DFT results

crystal; system; theory; remark; result
amorphous In-Ga-Zn oxide (In:Ga:Zn = 1:1:2); Ga atom (bonded to 5 O at 1.83 to 2.25 Å), defect-free, quenched sample 3; r2SCAN with semicore states; "such values missed their lab check; a learned potential made the glass"; quadrupole interaction constant C_Q of the ⁷¹Ga nucleus 28.2 MHz
gas-phase dissociative electron attachment e⁻ + GaMe2(OtBu) → GaMe(OtBu) + CH3⁻; -; ωB97M-V//ωB97X-D3(BJ); not checked against measurements; minimum energy thermochemically required for the reaction at 0 K 3.11 eV
O-vacancy defect near the interface of an amorphous SiO2 film on amorphous InGaZnO4; 1.6 Å into the amorphous SiO2 from interface 1, total charge 0, reaction: the O vacancy + H2 → 2 H on its cations; r2SCAN + harmonic transition-state theory; "one path at one site in one model; the bonds that change differ from those named; may include a change elsewhere in the stack; only H's modes are counted; no tunnelling; not checked against measurements"; "hydrogen-to-deuterium isotope effect on the forward reaction rate at 125 °C 1.4; hydrogen-to-deuterium isotope effect on the forward reaction rate at 400 °C 1.7; factor by which the reverse reaction is faster with hydrogen than with deuterium at 125 °C 2.2; factor by which the reverse reaction is faster with hydrogen than with deuterium at 400 °C 1.7"
gas-phase dissociative electron attachment e⁻ + HfCl(OEt) → Hf(OEt) + Cl⁻; -; CCSD(T)//ωB97X-D3(BJ); "not checked against measurements; the spin-orbit correction may lower a closed shell slightly too much"; minimum energy thermochemically required for the reaction at 0 K 1.72 eV